First-principles data

According to PBEsol, rock salt GaN with Mg on 25% of the cation sites and Mo on 8.33% of the cation sites (stress-free, one quasi-random Ga32Mg12Mo4N48 cell) (remark: the same calculation in HSE06 missed its lab check) has a computed E_gap (counting any defect levels) of 1.11 eV. At the HSE06 on r2SCAN+rVV10 geometries level, polar orthorhombic (Pca21) HfO2 with Ca on 6.25% of the cation sites and compensating vacancies on 3.12% of the O sites ((001) film at -2% biaxial strain, one quasi-random Hf30Ca2O62 cell, lowest unconstrained path found for polarization reversal in 32 formula units) shows a computed E_gap (at the transition state) of 5.23 eV.